Within DFT-PBE, an O substitutional on Cl in tetragonal Pb2F2ClBr (P4mm) (site fraction 1/4) is found to have a mean distance from the doped site to its 8 nearest neighbours of 2.907 Å and a change in volume per atom of 2.130 %.